Cd4ZnTe5 (R3m) by Boltzmann transport at a constant relaxation time (r2SCAN's bands fitted to HSE06's, with spin-orbit coupling) => peak thermoelectric power factor (PF) for electrons at 600 K with a constant relaxation time of 10 fs 3.4 μW/(cm K²), n-type PF_max (best axis, 600 K, τ = 10 fs) 3.8 μW/(cm K²), p-type power factor maximised over carrier concentration at 600 K for a 10 fs scattering time 12.6 μW/(cm K²), doping-optimized p-type power factor along the most favorable axis at 600 K for a 10 fs scattering time 14.1 μW/(cm K²), hole conductivity effective mass at p = 10²¹ cm⁻³ and 600 K 0.85 mₑ, Seebeck coefficient at 600 K and a hole concentration of 10²¹ cm⁻³ in the constant relaxation time approximation 57.2 uV/K
Ti2V2C3 (C2/m, #12) by r²SCAN => compression modulus 214 GPa
Sr2Ti3O8 (Pmmn) by r²SCAN => formation energy per atom -3.40 eV/atom
CuGe12Si16P3 (P1) by r²SCAN => electronic contribution to the dielectric constant 14.91, lowest optical phonon frequency at Γ 79 1/cm, ω_max(Γ) with LO–TO splitting 500 1/cm, largest eigenvalue of the static dielectric tensor 15.4